{"compound": "CrMoN₂", "space_group": "P3̄m1, no. 164", "system": "P3̄m1 configuration, 25% heteroatomic pairs", "method": "DFT-PBE", "remark": "doubtful: it includes the strain energy of another functional's geometry", "energy relative to the Cm order [meV/atom]": -8.261}
{"compound": "TaNb₃P₄", "space_group": "P1, no. 1", "system": "P1 configuration, 50% heteroatomic pairs", "method": "DFT-PBE", "energy relative to the Cm order [meV/atom]": 0.039}
{"compound": "Al₂PAs", "space_group": "R3m, no. 160", "method": "DFT-PBE", "remark": "doubtful: it includes the strain energy of another functional's geometry", "energy relative to the Cm order [meV/atom]": 4.161}
{"compound": "W₂Se₃S", "space_group": "Pm, no. 6", "method": "DFT-r2SCAN", "remark": "doubtful: it includes the strain energy of another functional's geometry", "energy relative to the Cm order [meV/atom]": 2.180}
{"compound": "WMoN₂", "space_group": "Pnnm, no. 58", "method": "PET-MAD-S 1.6 (machine-learned potential)", "remark": "doubtful: the cells may differ in a second way, such as a distortion that only some of them made, so their differences needn't come from the stated change", "energy relative to the Cm order [meV/atom]": 38.77}
{"compound": "SnGeSb₂Te₅", "space_group": "P1, no. 1", "system": "P1 configuration, 44% heteroatomic pairs", "method": "DFT-PBEsol", "energy relative to the Cm order [meV/atom]": -0.527}
{"compound": "TaNbC₂", "space_group": "C2/m, no. 12", "system": "C2/m-type ordering", "method": "DFT-PBEsol", "remark": "doubtful: it includes the strain energy of another functional's geometry", "energy relative to the Cm order [meV/atom]": 0.764}